DFT results

Compound	Symmetry	Method	Remark	Result
Y₂PtGe₆	Cmce	DFT (r2SCAN)	-	heat of formation -0.7 eV/atom
Ti₂₈Au₁₂Si₂C₂₁	P1̄	DFT (r2SCAN)	-	compression modulus 176 GPa
GdBi₁₅Te₁₆Se₁₆	P1	r²SCAN+rVV10	-	mean atomic volume 32 Å^3/atom
AcInN₂	Pnma	hybrid DFT (HSE06)	-	mean atomic volume 16 Å^3/atom
Hf₂BeGe₃Se	P4/nmm	DFT (r2SCAN)	-	crystal density 9.32 g cm⁻³; energy above the convex hull of competing phases 45 meV/atom; cohesive energy E_c 5.04 eV/atom; density of states at the Fermi energy 0.12 per eV per atom
(201) Pb₂TiS₄ surface	Pbam	r²SCAN+rVV10	-	surface formation energy 0.4 J m-2
In₈Ge₇O₂₄(CO₄)	Cm	revTPSS	-	mean atomic volume 13 Å^3/atom
PdAu	I4₁/amd	DFT (r2SCAN)	-	shear modulus 47 GPa; Young's modulus (Y) 129 GPa
KDyTe₂	R3̄m	hybrid DFT (HSE06)	4f levels left out	calculated band gap 1.9 eV
CaGd₇Al₇SiO₂₄	P1	DFT (r2SCAN)	the magnetic order is undecided	net magnetization 0.2 Bohr magnetons per atom
KHf₃N₄	P6₃/mmc	r²SCAN+rVV10	-	mean atomic volume 13 Å^3/atom
GaThSe₃	R3̄	G₀W₀@r²SCAN (with r²SCAN's spin-orbit coupling added)	-	minimum vertical band gap from one-shot GW with spin-orbit coupling 2.13 eV; calculated direct QP gap minus fundamental QP gap (G_0W_0, SOC included) 0.09 eV